Computed values

At the r²SCAN on r²SCAN+rVV10 geometries level, intact adsorbed SiMe3(OMe) on bare C54-TiSi2(001) (coverage 0.64 per nm²) (remark: the thin slab distorts; the surface is metastable, as it has a lower form; at best metastable, as a reacted form is lower; a bond of the surface opens) shows an adsorbate-modified work function of 3.12 eV.

At the r²SCAN on r²SCAN+rVV10 geometries level, the adsorbed product of the step AlMe2(OiPr) → AlMe(OiPr)* + Me* on clean TiN(100) slab (at a coverage of 0.86/nm²) (remark: the program warned about the relaxation's electronic state; the product may have lower forms) shows an adsorbate-modified work function of 2.85 eV.

According to r²SCAN on r²SCAN+rVV10 geometries, reacted SiH2Cl2 (split into SiH (on Ta), H (on Ta) and 2 × Cl (on Ta)) on uncovered (110) face of tantalum (at a coverage of 0.81/nm²) (remark: other products may be lower) has an adsorbate-modified work function of 4.68 eV.

According to r²SCAN on r²SCAN+rVV10 geometries, intact adsorbed (3-dimethylaminopropyl)dimethylindium on uncovered (111) face of copper (at a coverage of 1.14/nm²) (remark: partly dissociated, with a bond stretched by over 18%; at best metastable, as a reacted form is lower) has an adsorbate-modified work function of 4.04 eV.

According to r²SCAN on r²SCAN+rVV10 geometries, intact adsorbed H2O2 on uncovered (110) face of tungsten (at a coverage of 0.88/nm²) (remark: at best metastable, as a reacted form is lower) has an adsorbate-modified work function of 4.86 eV.

According to r²SCAN on r²SCAN+rVV10 geometries, reacted acetylacetone (enol) (split into C5H7O (on Ti), O (on Ti) and H (on Ti)) on uncovered (0001) face of titanium (at a coverage of 0.84/nm²) (remark: other products may be lower) has an adsorbate-modified work function of 3.71 eV.

At the r²SCAN on r²SCAN+rVV10 geometries level, intact adsorbed WCl5 on Ru(0001) with a quarter monolayer of atomic oxygen adsorbed at hcp hollows in a (2×2) arrangement (at a coverage of 0.99/nm²) shows an adsorbate-modified work function of 5.93 eV.

At the r²SCAN on r²SCAN+rVV10 geometries level, intact adsorbed AlEt3 on uncovered (0001) face of cobalt (at a coverage of 1.19/nm²) (remark: partly dissociated, with a bond stretched by over 18%; at best metastable, as a reacted form is lower) shows an adsorbate-modified work function of 4.16 eV.